DFT results

Compound, System, Method, Remark, Result
diffusion of the pair of substitutional Ti and a vacancy on Si sites along the (211) twin boundary in C11b WSi2, -, RPBE, not checked against measurements, E_m along [1-20] 2.76 eV; E_m along [21-5] 3.15 eV; excess migration barrier over bulk for the easiest direction 1.58 eV
the reaction HCOOH* → HCO* + OH* on Mo(110) precovered with 2.3 acac per nm², "1.75 nm² cell, acac: acetylacetonate", harmonic transition-state theory on optB88-vdW//rev-vdW-DF2, "the same calculation in rev-vdW-DF2 missed its lab check on clean surfaces' barriers; the layer rearranges into a higher form than its reference, and a lower one may exist; the layer rearranges into a lower form than its reference; the layer has a lower arrangement that the search missed", "log₁₀(k_−1/s⁻¹), reverse step, per site with θ = 1 for each reacting adsorbate, T = 300 °C -5.5"